* TiTaMn2Ir2Al2 [P-4m2]: r2SCAN meta-GGA Vzz(Ir) 3.51 ×10²¹ V/m², electric field gradient asymmetry η at the iridium nucleus 0.21, size of the Ir NMR quadrupolar coupling CQ 69.3 MHz, highest-frequency Ir NQR line 34.9 MHz
* SiO2(110) (I-42d) with a Zr5Te6(11-20) overlayer: r2SCAN+rVV10 (remark: this method failed a lab check: work of separation) work of separation (WoS) 0.83 J/m2
* Y4PtAu3 [Pmm2]: r2SCAN meta-GGA Vzz(Pt) -15.2 ×10²¹ V/m², electric field gradient asymmetry η at the platinum nucleus 0.56
* Ag5Au [P4/mmm]: r2SCAN meta-GGA Vzz(Au) 4.83 ×10²¹ V/m², electric field gradient asymmetry η at the gold nucleus 0.00, size of the Au NMR quadrupolar coupling CQ 63.8 MHz, highest-frequency Au NQR line 31.9 MHz
* 3R-CuFeO2: HSE06+D3 calculated E_gap 1.8 eV; vs measured: band gap = 1.5 eV (p-type)
* La4NiCu3 [Pmm2]: r2SCAN meta-GGA ρλ figure of merit along the worst transport axis 38.7 ×10⁻¹⁶ Ω m², degree of spin polarization of the current 0.0 %
* CoNi6Rh2 [C2/m]: r2SCAN with spin–orbit coupling anisotropy constant K 0.72 MJ/m³, magnetic anisotropy energy (MAE) 0.066 meV per magnetic atom, anisotropy field Ba 2.0 T, magnetic hardness parameter 1.03, theoretical (BH)_max 168 kJ/m³
* K2Tl2Te2Se [C2/m]: r2SCAN+rVV10 electric field gradient asymmetry η at the tellurium nucleus 0.03